r2SCAN+rVV10 gives CuCeBaSe₂S in No. 63 a mean electron mass of 0.61 electron masses.

r2SCAN+rVV10 shifted to the HSE06 gap gives Cd₄RbP₃ in No. 166 a refractive index at 589 nm (across c) of 4.06 and a refractive index at 589 nm (along c) of 4.11.